First-principles data

crystal, symmetry, case, expt., theory, remark, electron affinity (EA) [eV]
Cu3In2AlO6, C2/m, "(010) surface, 4.8 Å film", -, LDA, -, 4.5
Li2TaSbO6, R-3, "(11-20) surface, 10.3 Å film", -, PBEsol, -, 4.8
Bi2Sb2SeTe5, C2/m, "two-dimensional structure, 2 ML", -, PBE+D3(BJ), -, 4.5
alumotantite (AlTaO4), -, "(010) surface, d_slab = 5.6 Å", -, PBE, -, 3.0
CdHgTe2(11-20) slab, R3m, d_slab = 9.2 Å, -, PBE+D3(BJ), -, 3.8
stishovite (SiO2), P42/mnm, "(001) surface, d_slab = 8.1 Å", "SiO2 (amorphous): electron affinity 0.9 eV (300 K, approximate)", PBEsol, -, 4.3
3C-SiC, F-43m, "(110) surface, 4.6 Å film, hydrogen-capped", -, PBE, -, 2.4
zinc-blende AlAs(110) slab, -, d_slab = 10.0 Å, AlAs (F-43m): electron affinity 3.5 eV (approximate value), PBEsol, -, 4.7
zinc-blende GaP, F-43m, "(110) surface, 17.3 Å film", "electron affinity 3.45 eV (single crystal, (110) face, cleaved surface, approximate preliminary value, photoemission)", HSE06@PBE, -, 4.0
MoSeTe, R3m, "two-dimensional structure, 2 ML", -, LDA, doubtful, 3.6
rock-salt NaF(110) slab, -, d_slab = 11.3 Å, -, r2SCAN, -, 0.7
In2SeS, -, "Sb substituting for Se in a sheet, 1 in 8", -, optB86b-vdW, doubtful, 5.7
SiGe(100) slab, C2/m, "H-passivated thin film, t = 11.9 Å", -, PBEsol, -, 3.6
KNaLi2Te2, Pmma, "(110) surface, 4.6 Å film", -, HSE06, -, 1.7
Ga5P2As2Sb(11-20) slab, R3m, d_slab = 8.1 Å, -, PBE, -, 4.0
chalcopyrite CuInS2(110) slab, I-42d, d_slab = 5.8 Å, "CuInS2 (chalcopyrite, I-42d): electron affinity 4.04 eV", PBE, -, 4.3
TlGaAlP3(010) slab, Imm2, d_slab = 8.0 Å, -, LDA, -, 4.2
LiAsSe2(110) slab, C2/m, d_slab = 10.8 Å, -, PBEsol, -, 4.6
zinc-blende AlP(110) slab, F-43m, d_slab = 7.7 Å, -, HSE06, -, 4.2
NiWO4, P2/c, "(001) surface, 9.9 Å film", -, LAK, -, 5.9
LiBr, -, "(001) film, about 14 Å thick, with Ag for the outermost Li", -, HSE06@PBE, -, 3.4
Cd3SSeTe(010) slab, Imm2, d_slab = 8.9 Å, -, PBEsol, -, 4.4
Sb2O2BrI, P4mm, "two-dimensional structure, 1-layer", -, RPBE+D3, doubtful, 5.5
MgS2(11-20) slab, R-3m, d_slab = 21.9 Å, -, PBEsol, -, 4.1
Li4CdP2(11-20) slab, R-3m, d_slab = 4.4 Å, -, HSE06@PBE, -, 2.3
Sb4SeTe5, -, "neutral Te vacancy (site 2 of 3) in a sheet, supercell of 20 atoms", -, HSE06@PBE, doubtful, 4.3
GaSe, -, two-dimensional structure, -, PBEsol, -, 3.7
SnGeO4(100) slab, Cmmm, d_slab = 6.5 Å, -, PBE+D3(BJ), -, 6.9
Li2TaNbO6(11-20) slab, R-3, d_slab = 7.8 Å, -, PBE, -, 4.2
W2MoTe4Se2, -, two-dimensional structure, -, r2SCAN, -, 3.8
HfPt3Se8, P2/m, "two-dimensional structure, 2 ML", -, PBE, -, 4.7
Zn2SeTe(11-20) slab, P3m1, d_slab = 8.2 Å, -, PW91, -, 3.5